Simulation summary

Ir2Ba4O9 (P-3m1) by r²SCAN => DOS near EF (about ±0.4 eV) 0.276 states/eV per atom, spin polarization around the Fermi energy -73.19 %, largest atomic spin magnetic moment 0.932 μ_B
MnFe2Ge3 (Cmmm) by LDA => DOS near EF (about ±0.4 eV) 0.737 states/eV per atom, spin polarization around the Fermi energy -31.71 %, largest atomic spin magnetic moment 2.315 μ_B